At the r²SCAN level, monoclinic Zn4Ga4Sn in C2/m shows an average Bader charge of Zn of 0.05 e, an average Bader charge of Ga of -0.07 e and an average Bader charge of Sn of 0.10 e. At the r²SCAN level, orthorhombic Ta6Cr5Al in Immm shows an average Bader charge of Ta of 0.25 e, an average Bader charge of Cr of -0.32 e and an average Bader charge of Al of 0.09 e. At the r²SCAN level, monoclinic Y6P2TeS3 in C2/m shows an average Bader charge of Y of 1.75 e, an average Bader charge of P of -2.09 e, an average Bader charge of Te of -1.43 e and an average Bader charge of S of -1.64 e. According to r²SCAN, Sc4PdInAl2 in R-3m has an average Bader charge of Sc of 1.42 e, an average Bader charge of Pd of -1.92 e, an average Bader charge of In of -1.35 e and an average Bader charge of Al of -1.21 e. At the r²SCAN level, tetragonal CaZn2Al6 in P4/mmm shows an average Bader charge of Ca of 1.37 e, an average Bader charge of Zn of -1.23 e and an average Bader charge of Al of 0.18 e. According to r²SCAN, Y2Ni4Al5 in Fmmm has an average Bader charge of Y of 1.68 e, an average Bader charge of Ni of -2.28 e and an average Bader charge of Al of 1.15 e. According to r2SCAN+rVV10, C10H14Cd2Cl4CuN4O8 in P-1 has an average Bader charge of Cu of 1.23 e, an average Bader charge of Cd of 1.25 e, an average Bader charge of C of 0.82 e, an average Bader charge of O of -1.24 e, an average Bader charge of N of -1.30 e and an average Bader charge of H of 0.42 e. According to r²SCAN, cubic Ba3Mg20In14 in Pm-3m has an average Bader charge of Ba of 1.15 e, an average Bader charge of Mg of 1.33 e and an average Bader charge of In of -2.14 e. According to r2SCAN+rVV10, monoclinic BiIn2SnTe4 in P2/m has an average Bader charge of Bi of 0.69 e, an average Bader charge of In of 0.62 e, an average Bader charge of Sn of 0.67 e and an average Bader charge of Te of -0.65 e. According to r2SCAN+rVV10, monoclinic C10H22N2O in C2/c has an average Bader charge of C of 0.15 e, an average Bader charge of H of 0.09 e, an average Bader charge of O of -1.28 e and an average Bader charge of N of -1.12 e. According to r²SCAN, cubic MgMnCu4 in F-43m has an average Bader charge of Mg of 1.59 e, an average Bader charge of Mn of 0.50 e and an average Bader charge of Cu of -0.52 e. According to r²SCAN, orthorhombic HfAu5 in Cmmm has an average Bader charge of Hf of 1.99 e and an average Bader charge of Au of -0.40 e. At the r²SCAN level, W2MoB in Cmcm shows an average Bader charge of W of 0.32 e, an average Bader charge of Mo of 0.48 e and an average Bader charge of B of -1.11 e. At the r²SCAN level, triclinic Fe7Ga12 in P-1 shows an average Bader charge of Fe of -0.02 e and an average Bader charge of Ga of 0.01 e. According to r²SCAN, Ba2Pt4InSb3 in P-4m2 has an average Bader charge of Ba of 1.31 e, an average Bader charge of Pt of -1.03 e, an average Bader charge of In of 0.58 e and an average Bader charge of Sb of 0.30 e. At the r²SCAN level, monoclinic Y2CuSi in P21/m shows an average Bader charge of Y of 1.54 e, an average Bader charge of Cu of -1.28 e and an average Bader charge of Si of -1.80 e. At the r2SCAN+rVV10 level, Sn4AsTe3 in P4/mmm shows an average Bader charge of Sn of 0.68 e, an average Bader charge of As of -0.80 e and an average Bader charge of Te of -0.64 e. At the r²SCAN level, Mn2Rh5SnB2 in P4/mbm shows an average Bader charge of Mn of 0.98 e, an average Bader charge of Rh of -0.53 e, an average Bader charge of Sn of 0.62 e and an average Bader charge of B of 0.04 e. According to r²SCAN, cubic SrAg3Ti4O12 in Im-3 has an average Bader charge of Ag of 1.03 e, an average Bader charge of Sr of 1.61 e, an average Bader charge of Ti of 2.35 e and an average Bader charge of O of -1.18 e. According to r²SCAN, BaSrLaNbO6 in P222 has an average Bader charge of Ba of 1.58 e, an average Bader charge of Sr of 1.64 e, an average Bader charge of La of 2.09 e, an average Bader charge of Nb of 2.87 e and an average Bader charge of O of -1.36 e. At the r²SCAN level, orthorhombic CaNiAl2 in Cmcm shows an average Bader charge of Ca of 1.34 e, an average Bader charge of Ni of -2.96 e and an average Bader charge of Al of 0.81 e. According to r²SCAN, tetragonal Sr2MnS2F2 in P-4m2 has an average Bader charge of Sr of 1.63 e, an average Bader charge of Mn of 1.15 e, an average Bader charge of S of -1.35 e and an average Bader charge of F of -0.86 e. At the r2SCAN+U level, triclinic CrTa2O6 in P-1 shows an average Bader charge of Cr of 1.63 e, an average Bader charge of Ta of 3.02 e and an average Bader charge of O of -1.28 e. According to r²SCAN, YPt2Ag in P4/mmm has an average Bader charge of Y of 1.80 e, an average Bader charge of Pt of -0.87 e and an average Bader charge of Ag of -0.06 e.